Simulation summary

[WC] KO3RbSn2 (No. 166): hole effective mass (harmonic mean over directions) = 0.184 m_e
[r2SCAN+D3(BJ)] ordered InTe0.5Se0.5 (No. 8): hole effective mass (harmonic mean over directions) = 0.199 m_e
[GGA-PBEsol] GeO8SiSn2 (No. 47): hole effective mass (harmonic mean over directions) = 1.669 m_e, isotropic shear modulus μ (Hill approximation) = 105.2 GPa, isotropic Young's modulus in the Voigt–Reuss–Hill (VRH) scheme = 271.6 GPa, highest Γ-point phonon frequency of the simulation cell = 859.6 1/cm, polycrystalline Poisson's ratio ν (Hill average) = 0.291, longitudinal sound velocity vl (polycrystalline) = 7.622 km/s
[GGA-PBE] Al2Ga2Lu3O12Sc (No. 146) (remark: doubtful): hole effective mass (harmonic mean over directions) = 3.139 m_e
[GGA-PBE] As2Ga4InP3 (No. 1): hole effective mass (harmonic mean over directions) = 0.154 m_e
[revPBE+D3(BJ)] InTeI (P21/c), sheet, 1 layer: hole effective mass (harmonic mean over directions) = 0.992 m_e
[GGA-PBEsol] HfLi3Na5O6 (No. 146) (remark: doubtful): hole effective mass (harmonic mean over directions) = 3.464 m_e
[MS2] KLiNbO6Ta (No. 216) (remark: doubtful): hole effective mass (harmonic mean over directions) = 1.544 m_e
[DFT-LDA] Al6As3P2Sb (No. 8): hole effective mass (harmonic mean over directions) = 0.307 m_e
[GGA-PBEsol] Al2InGaO6 (R3) (remark: doubtful): hole effective mass (harmonic mean over directions) = 1.665 m_e
[GLLB-SC] MoSeTe (No. 164), 2D sheet, layer number N = 1: hole effective mass (harmonic mean over directions) = 0.862 m_e
[GGA-PBEsol] F3KRb2 (No. 15) (remark: doubtful): hole effective mass (harmonic mean over directions) = 4.168 m_e
[rVV10] Hf3S5Se (No. 8): hole effective mass (harmonic mean over directions) = 0.552 m_e
[GGA-PBEsol] In3Al3AsP5 (Cm): hole effective mass (harmonic mean over directions) = 0.287 m_e, E_mix (ref. InAlAs2 and InAlP2, both Cm) = 3.481 meV atom⁻¹
[PBE+D3(BJ)] ordered GaSe0.5S0.5 (No. 160), 2D sheet, 2-layer: hole effective mass (harmonic mean over directions) = 3.290 m_e
[r²SCAN] Sc2Al3InN6 (C2/m) (remark: doubtful): hole effective mass (harmonic mean over directions) = 0.615 m_e